compound; system; theory; remark; result
amorphous InZnO_x (In/Zn = 2/1); "In atom (bonded to 5 O; 3.27 Å from the defect) at an O vacancy with one H 2.8 Å away (charge -1; as H on metal; the missing O was bonded to 3 In; the metals nearest to the vacant site are In at 1.4 Å, Zn at 2.0 Å, Zn at 2.4 Å, In at 2.5 Å and Zn at 3.2 Å)"; LAK on r²SCAN geometries; "such values missed their lab check, which had only other elements; a learned potential made the glass; the structure isn't a minimum in HSE06; it may ionize in a larger cell; metals trap two of the electrons, and in HSE06 such forms are almost never as stable as charge +1; the sign means little, as η is near 1"; C_Q(¹¹⁵In) -184 MHz
amorphous In2O3; "In atom (bonded to 5 O; to 6 O without the defect; 2.45 Å from the defect) at an O vacancy holding two H (charge 0; as two H on metals; the missing O was bonded to 4 In; nearest metals In at 2.0 Å, In at 2.2 Å, In at 2.3 Å, In at 2.4 Å and In at 3.3 Å)"; r2SCAN; "such values missed their lab check, which had only other elements; a learned potential made the glass"; "C_Q(¹¹⁵In) 108 MHz; electric-field-gradient (EFG) asymmetry η 0.63"
amorphous InZnO_x (In/Zn = 5/1); In atom (bonded to 6 O at 2.09 to 2.45 Å), pristine structure from quench run 6; r2SCAN; "such values missed their lab check, which had only other elements; a learned potential made the glass"; "C_Q(¹¹⁵In) 243 MHz; electric-field-gradient (EFG) asymmetry η 0.71"